r2SCAN meta-GGA run on YRh2Sb2 (P4/nmm) finished: unscreened plasma energy of the conduction electrons = 3.94 eV, minimum unscreened plasma energy over polarizations = 3.67 eV, lowest plasmon energy ħω_pl = 17.20 eV, plasmonic quality factor −ε_1/ε_2 at 633 nm = 0.11, solar absorptivity of the opaque material = 47 %, luminous transmittance T_lum for a 10 nm thin film = 35 %
r2SCAN meta-GGA run on PdAu2Ge4 (P2/m) finished: unscreened plasma energy of the conduction electrons = 5.18 eV, minimum unscreened plasma energy over polarizations = 4.13 eV, lowest plasmon energy ħω_pl = 14.38 eV, plasmonic quality factor −ε_1/ε_2 at 633 nm = 0.37, solar absorptivity of the opaque material = 33 %, luminous transmittance T_lum for a 10 nm thin film = 19 %